First-principles data

[AM05] SrZrGe2O7 (C2): mean electronic relative permittivity = 3.632, long-wavelength refractive index (mean over directions) = 1.906